Q: What does HSEsol give for RbCs2I3 [Cmcm]?
A: The theoretical E_gap is 4.7 eV.

Task: estimate the r2SCAN result for Li2Si2S5 [I-4].
Answer: G 6.6 GPa and Young's modulus (Y) 14 GPa